Calculated properties

tetragonal ZrTaNi2Ge4 in P4mm by GGA-PBEsol => volume per atom 15.1 Å^3/atom